## Ge₃Si₃N₈ in R3, #146, Hᵢ⁰, 28-atom supercell, elemental reference states
PBE results
remark: doubtful: it includes the strain energy of another functional's geometry
formation enthalpy: 2.56 eV

## SnGe₂SeTe₂ (112̄0) surface in P3m1, #156, t_film = 8.5 Å
LDA+SOC results
remark: doubtful: it includes the strain energy of another functional's geometry
surface formation energy: 0.42 J m⁻²

## tin silicide (Sn₃Si) in P4̄m2, #115, Liᵢ⁰, 32-atom host supercell, Sn-rich regime
PBE+D3(BJ) results
remark: doubtful: it includes the strain energy of another functional's geometry
formation enthalpy: -0.52 eV

## Mg-Ag-Zn compound MgAg₆Zn in P4/mmm, #123, Mgᵢ⁰, 32-atom supercell, elemental reference states
r2SCAN results
formation enthalpy: 1.28 eV